Simulation summary

TaN(100) (cubic, clean, distorted), N atom (in C12H30N4W; bonded to C and W, and to Ta of the surface; one of 2 alike) of reacted W(NtBu)2(NMe2)2 (split into C10H24N3W (on N and Ta) and C2H6N (on Ta)), θ = 0.65 nm⁻² by r2SCAN on r2SCAN+rVV10 geometries (remark: the thin slab distorts; the surface is metastable, as it has a lower form; other products may be lower) => Bader atomic charge q(N) in the electronic ground state -1.31 e, final-state partial charge on N from Bader analysis, including the charge of the core hole -1.22 e, core-hole-induced increase in the adsorbate's Bader electron count (overestimates CT) 0.78
3C-SiC (F-43m), Ga on C's site, charge +1, 2 unpaired electrons, no free-carrier scattering, 1e20 defects/cm³ by PBEsol (partly with r2SCAN force constants) + T-matrix and Boltzmann transport (remark: the same calculation in r2SCAN missed its lab check on dopants that give free carriers; the defect's scattering is probably a little low; leaves out scattering by the defect's spin or reorientation; may not be converged in the phonon mesh; rough, as its electronic state depends on the k-points; sensitive to a small gap between the defect's levels) => phonon thermal conductivity at 300 K with defect-induced force-constant changes but no mass difference 179 W/m-K
HfB2 (P6/mmm), Ag migration by the interstitial mechanism by DFT-r2SCAN (remark: not checked against measurements; a lower path may be missing) => activation energy for migration within the (001) plane 3.99 eV, E_m (3D), upper bound 4.26 eV, activation energy for migration as a true interstitial, with no stop on a host atom's site 0.19 eV
amorphous In-Ga-Zn oxide (In:Ga:Zn = 2:1:3), O atom (bonded to 2 In and 2 Zn; 3.82 Å from the defect) at interstitial H (charge -1; as a hydroxyl; nearest metals Zn at 2.5 Å, In at 2.5 Å, Zn at 2.5 Å, Zn at 2.6 Å and In at 2.7 Å) by LAK on r2SCAN geometries (remark: such values missed their lab check; a learned potential made the glass; it may ionize in a larger cell; metals trap two of the electrons, and in HSE06 such forms are almost never as stable as charge +1) => ¹⁷O quadrupole coupling C_Q (eQV_zz/h) 1.28 MHz
beta-Ga2O3 (C2/m), Ca–C complex (Ca(Ga)–C(O)), most stable configuration of each charge state by DFT-HSE06 (remark: the pair may not be bound; the supercell may bias an open shell's anisotropy; not checked against measurements) => change in defect formation energy at -1.5% volumetric strain under hydrostatic deformation, charge state -2, Fermi level at the VBM 384 meV, change in defect formation energy at +1.5% volumetric strain under hydrostatic deformation, charge state -2, Fermi level at the VBM -382 meV, E_form(ε_biax = -2%) − E_form(ε_biax = 0), (001) plane, q = -2, E_F = E_V 763 meV, E_form(ε_biax = +2%) − E_form(ε_biax = 0), (001) plane, q = -2, E_F = E_V -995 meV, formation energy change ΔE_form at the VBM for defect charge -2 (uniaxial stress ∥ [100], -1% strain) 107 meV, formation energy change ΔE_form at the VBM for defect charge -2 (uniaxial stress ∥ [100], +1% strain) -110 meV
an O vacancy with added N near the interface of amorphous HfO2 on amorphous InGaZn4O7, 2.7 Å into the amorphous InGaZn4O7 from interface 1 by DFT-HSE06 (remark: one site in one model; shallow levels aren't counted; the passivant doesn't stay bonded at the defect; the defect moves or rebonds away from this site; includes a wider rearrangement of the stack; a more oxidized form may be more stable; its depth differs with its charge) => q(E_F = E_VBM), a-InGaZn4O7 5 e
excess oxygen atom in a-Ni55W45, averaged over cells by DFT-r2SCAN (remark: not checked against measurements; the glass itself settled at a site, which makes this unsure; a cell of the glass isn't fully settled; a most stable site has a host atom moved to another place, and a lower one may have been missed; a learned potential made the glass) => zero-point correction to the solution energy at the most stable site (from triplet O2 gas) 0.03 eV
Mg6 supported on trimethylsilylated α-cristobalite SiO2(101) with OSiMe3 and OH surface densities of 2.4 and 2.4 nm⁻², respectively, lowest total energy among the structures sampled, no cluster-surface reaction by DFT-PBEsol (remark: the same calculation in r2SCAN+rVV10 missed its lab check; may include a change of the surface itself; an atom lies within the surface; includes a change of depth between the clusters; rests on an intact structure that is metastable against reacting with the surface) => binding energy relative to separate adsorbed clusters of 4 and 2 atoms (positive if bound) 1.13 eV
amorphous indium gallium zinc oxide with an atomic ratio of In:Ga:Zn = 2:1:1, O atom (bonded to 3 In; 3.36 Å from the defect) at an O vacancy holding one H (charge +1; as H on metal; the missing O was bonded to 3 In; nearest metals In at 1.9 Å, In at 2.1 Å, In at 2.3 Å, In at 3.1 Å and Ga at 3.3 Å) by HSE06 on r2SCAN geometries (remark: such values missed their lab check; a learned potential made the glass) => ¹⁷O quadrupole coupling C_Q (eQV_zz/h) 3.86 MHz
perfect crystal of hcp Ru, ideal tension perpendicular to (11-22), 0 K, in-plane lattice held, zero shear strain, minimum-size cell with no slip freedom by DFT-r2SCAN => mean transverse (lateral) stress at maximum normal stress, positive in tension 24.6 GPa
interstitial O in amorphous In2O3, at a site where it rests at charge 0 as a peroxide ion, with O bonded to In at 2.17 Å, In at 2.46 Å, In at 2.46 Å, and O bonded to In at 2.12 Å, In at 2.22 Å, Fermi level at the conduction band minimum, against ½O2 by DD-PBE0 (remark: a learned potential made the glass; not checked against measurements, and a related check on crystals missed; one site in one model; may include the glass's own relaxation) => defect formation energy E^f[X^q] for q = -2 -1.09 eV
CH3C(O)O* → CH3CO* + O* on Pt(111) by RPBE//rev-vdW-DF2 (remark: not checked against measurements) => reaction energy at infinite separation of the adsorbed species 0.93 eV
La2O3 with an amorphous structure, reaction La-O + H2 → La-H + H-O of one molecule with one La-O bond, one bond selected for low TS and product energies, r = 2.39 Å, CN(attacked La) = 6 O, CN(leaving O) = 3 La, angles to the bond at the leaving atom 105° and 106° by PBE0-D3(BJ) on r2SCAN+rVV10 geometries (remark: a learned potential made the glass; the attacked bond doesn't fully break) => calculated zone-center band gap of the transition-state supercell 5.69 eV, calculated Γ–Γ gap of the periodic cell in the product configuration 5.65 eV
bond scission in Ni(CH2CHCH2)(CH2CHCH)* to give Ni(CH2CHCH2)* and CH2CHCH* on NiSi(010) with a mixed Ni–Si termination (axis convention b < a < c) by rev-vdW-DF2 => Ni-C bond length in the transition state (breaking bond) 2.31 Å, magnitude of the imaginary frequency at the transition state in the rigid-slab approximation 68 cm⁻¹, net Bader charge of the adsorbate at the transition state -1.41 e, ZPVE correction to the forward barrier height -0.02 eV
amorphous indium gallium zinc oxide with an atomic ratio of In:Ga:Zn = 3:2:1, O atom (bonded to 2 In, 1 Ga and 1 Zn; 3.63 Å from the defect) at an O vacancy (charge 0; the missing O was bonded to 1 In, 2 Ga and 1 Zn; nearest metals Ga at 1.8 Å, In at 1.8 Å, Zn at 2.5 Å, Ga at 2.5 Å and Ga at 3.5 Å) by DFT-r2SCAN (remark: such values missed their lab check; a learned potential made the glass; the sign means little, as η is near 1) => ¹⁷O quadrupole coupling C_Q (eQV_zz/h) 2.36 MHz, η_Q 0.98
gaseous Zn(OH)(iPr-amd), name: (N,N'-diisopropylacetamidinato)(hydroxo)zinc by G0W0@ωB97X-D3(BJ)//ωB97X-D3(BJ) (remark: not checked against measurements) => ionisation energy of occupied level 26, counted from the highest, degenerate levels grouped 22.4 eV, ionisation energy of occupied level 27, counted from the highest, degenerate levels grouped 23.6 eV, ionisation energy of occupied level 28, counted from the highest, degenerate levels grouped 25.1 eV, ionisation energy of occupied level 29, counted from the highest, degenerate levels grouped 26.9 eV, ionisation energy of occupied level 30, counted from the highest, degenerate levels grouped 28.8 eV, ionisation energy of occupied level 31, counted from the highest, degenerate levels grouped 29.1 eV
N on O's site near the interface of amorphous HfO2 on amorphous In3GaZn2O8, 6.4 Å into the amorphous In3GaZn2O8 from interface 1, at a site bonded to 1 Ga + 2 In + 1 Zn by DFT-r2SCAN (remark: one site in one model; a metastable level in HSE06; the glass itself may hold the carrier; includes a wider rearrangement of the stack; not converged with the cell's size; its depth differs with its charge; the same calculation in HSE06 missed its lab check) => ε(+4/+3) − E_VBM, a-In3GaZn2O8 0.48 eV
CuAl2 (I4/mcm), free-standing 0.75 nm thick (101) film, 12 atomic layers, both faces Al-terminated and cut 0.34 Å above the next Cu layer, with 4.3 N atoms/nm² adsorbed in an ordered layer on the top face by RPBE on rescaled r2SCAN geometries (remark: this method missed its lab check on elements' work functions; partly reconstructed from the ideal cut) => average work function of the top and bottom surfaces 4.20 eV
the aqueous cleavage of the Zr-O bond of Zr(OH)3-OZr(OH)3 (a cluster model of ZrO2) by HF2⁻, no further explicit waters, etchant at 1 mol/L, a path on which the metal first binds the new group by ωB97M-V/SMD//B3LYP-D4 (remark: this method missed its lab check; includes the metal's uptake of water; the metal may hold too few waters; with so few waters the separated reactants lie too high, so the etchant seems too reactive; forms with a further bridge, which can be much lower, were left out) => free energy of intermediate 3 with respect to the isolated reactants at 25 °C (bond not yet cleaved, metal bearing a new group other than water) -103.5 kJ mol⁻¹, ΔG‡ of TS4 (Zr–O bond scission) measured from the separated reactants at 25 °C -52.9 kJ mol⁻¹, product-complex free energy at 25 °C, referenced to the free reactants -65.4 kJ mol⁻¹
polar orthorhombic Hf0.5Zr0.5O2 (space group 29) with cation-site Er at 6.25% and compensating O vacancies on 1.56% of the O sublattice, in-plane lattice fixed to the polar phase's (001) plane at 0% biaxial strain, most stable orientation of this phase, one Hf15Zr15Er2O63 special quasirandom structure by DFT-r2SCAN (remark: not checked against measurements) => shortest cell edge in the pseudocubic setting 5.065 Å, intermediate pseudo-cubic cell parameter 5.105 Å, max(a_pc, b_pc, c_pc) 5.277 Å
Ge(111), each top Ge atom capped by one H, after adsorption of 9.6 H nm⁻², removal of one surface atom as GeH3(g), cell area 1.25 nm² by HSE06//r2SCAN+rVV10 (remark: not checked against measurements; a rebuilt layer, which a real surface needn't reach; an upper bound) => energy cost of removal at the easiest site found, with any ligands abstracted from the surface 3.15 eV
rupture of the Si–N linkage upon HF2⁻ attack on Si(NH2)2(OH)–NHSiH3 (a molecular model of silicon nitride) in aqueous media, +1 explicit H2O, [etchant] = 1 M, associative route by ωB97M-V/SMD//B3LYP-D4 (remark: this method missed its lab check; with so few waters the separated reactants lie too high, so the etchant seems too reactive) => free energy of adduct intermediate IM3 with respect to the isolated reactants at 25 °C 42.7 kJ mol⁻¹, ΔG‡ of TS4 (Si–N bond scission) measured from the separated reactants at 25 °C 45.6 kJ mol⁻¹, product-complex free energy at 25 °C, referenced to the free reactants -30.5 kJ mol⁻¹
2H-MoTe2 (P63/mmc) with Se on 2.08% of the Te sites (5.4×10²⁰ cm⁻³), bulk layered crystal, periodic array of neutral dopants, at the undoped r2SCAN+rVV10 lattice, no spin-orbit coupling by LAK on r2SCAN+rVV10 geometries (remark: the same calculation in HSE06 missed its lab check) => calculated bandgap shift upon doping, measured between the host-like band edges 0.000 eV
amorphous InGaZnO4 cooled from the melt at 3 K/ps, Ga atom (bonded to 4 O; 3.78 Å from the defect) at an O vacancy holding one H (charge -1; as H on metal; the missing O was bonded to 1 In, 1 Ga and 1 Zn; nearest metals Ga at 1.6 Å, In at 1.9 Å, Zn at 1.9 Å, Ga at 3.2 Å and In at 3.5 Å) by HSE06 on r2SCAN geometries (remark: such values missed their lab check; a learned potential made the glass; metals trap two of the electrons, and in HSE06 such forms are almost never as stable as charge +1; includes a lasting rearrangement of the glass) => ⁷¹Ga C_Q 25.3 MHz
wurtzite GaN with 33.3% Nd on the cation sublattice, 0 GPa, Ga32Nd16N48 quasirandom supercell, single configuration by DFT-HSE06 (remark: the same calculation in r2SCAN+rVV10 missed its lab check) => high-frequency dielectric constant perpendicular to the c axis 6.07, extraordinary component of the high-frequency dielectric tensor, E ∥ c 6.07
the gas-phase dissociative electron attachment e⁻ + Zr(NCO)(NMe2)3 → Zr(NMe2)3⁻ + NCO by ωB97M-V//ωB97X-D3(BJ) (remark: not checked against measurements) => thermodynamic threshold energy at 0 K 5.38 eV
the aqueous oxidation of the Si-Si bond of SiH(SiH3)2-SiH3 (a cluster model of silicon) by HO2⁻, 1 further explicit water, etchant at 1 mol/L, multistep oxidation by LC-ωPBE-D3(BJ)/SMD//B3LYP-D4 (remark: this method missed its lab check; the change with temperature is unreliable; with so few waters the barrier may be far off) => decadic logarithm of the Eyring–Polanyi rate per bond in s⁻¹ at 80 °C with etchant at 1 mol dm⁻³ 3.8
(benzene)(1,3-cyclohexadiene)ruthenium adsorbed on bare Cu2O(111), 0.81 intact molecules per nm² by r2SCAN+rVV10 (remark: not checked against measurements; partly dissociated, with a bond stretched by over 18%; the surface is metastable, as it has a lower form) => E_slab+ads − E_slab − E_ads,free -2.12 eV
hydroxylated monoclinic HfO2(-111), with 2.3 terminal OH and 2.3 bridging OH per nm², N atom (in C4H12N2Sb; bonded to 2 C and Sb, and to Hf of the surface; one of 2 alike) of the adsorbed product of the step O-H* + Sb(NMe2)3 → O-Sb(NMe2)2* + HNMe2, coverage 0.76 per nm² by r2SCAN on r2SCAN+rVV10 geometries (remark: the product may have lower forms) => Bader atomic charge q(N) in the electronic ground state -1.24 e, initial-state ΔBE(N 1s) range across like atoms (max − min) 0.23 eV
beta-Si3N4 (P63/m), Tc dopant on a Si site, charge 0, spin 1/2, about Cs symmetry, nucleus: Tc with 4 N at 1.87 to 2.02 Å, part of the defect and with the most spin by DFT-HSE06 (remark: transition-metal guests' couplings missed their lab check; the orbital term is left out, and may be large) => isotropic hyperfine coupling constant a_iso of ⁹⁹Tc -312 MHz, ⁹⁹Tc dipolar hyperfine constant b (A∥ = a + 2b) -128 MHz
amorphous In-Zn-O with In:Zn = 1:3, In atom (with a share of the trapped electrons; neighbours O at 2.12, 2.16 and 2.18 Å; H at 2.01 Å; nearest metal Zn at 2.68 Å; 1.53 Å from the defect) at an O vacancy holding one H (charge -1; as H on metal; the missing O was bonded to 1 In and 3 Zn; nearest metals In at 1.5 Å, Zn at 1.8 Å, Zn at 1.9 Å, Zn at 2.2 Å and In at 3.3 Å) by HSE06 ΔSCF on r2SCAN geometries (remark: not checked against measurements; a learned potential made the glass; it may ionize in a larger cell; metals trap two of the electrons, and in HSE06 such forms are almost never as stable as charge +1; without the cell's charged background, about 0.2 eV higher per unit of positive charge) => In 3d binding energy relative to the average for indium in the defect-free film -0.15 eV
GeO2-covered Ge(001), Ge atom (bonded to 3 Ge at 2.48 to 2.54 Å; 4.7 Å from the defect's centre; 2.1 Å into the Ge from the interface) at interstitial H (charge -1; 5.0 Å into the Ge from the interface) in a stack by r2SCAN ΔSCF on HSE06 geometries (remark: atoms' shifts narrowly missed their lab check; one small model of the interface) => ΔBE (Ge 2p, same atom, with defect minus without) -0.82 eV